## Zn$_{3}$In$_{2}$O$_{6}$ (P1)
r²SCAN results
computed electronic band gap: 1.2 eV
experiment: Zn3In2O6 (lamellar, wurtzite-type ZnO slabs interspersed with InO3 lamella, R-3m): band gap 2.6 eV